Crystal & Space group & System & Method & avg. NN distance r$_{NN}$ [Å] & Average of the 8 shortest interatomic distances from the Cd site [Å] \\
\hline
CdPdNiIn & F-43m & on the lattice of MgPdNiIn & r2SCAN & 2.724 & 2.724 \\